r2SCAN meta-GGA predicts that monoclinic TiSi2O6 (#5) has an E_f of -3.07 eV atom⁻¹.
r2SCAN meta-GGA gives rhombohedral Hf8N8Te9 (#166) an E_f of -1.23 eV atom⁻¹.
r2SCAN meta-GGA predicts that trigonal Rb2HfF6 (#164) has an E_f of -3.70 eV atom⁻¹.
HSEsol gives C49 TiSi2 (#63) an E_f of -0.65 eV atom⁻¹. As measured, TiSi2 (orthorhombic, Fddd) has a formation enthalpy of -42.9 kcal/mol.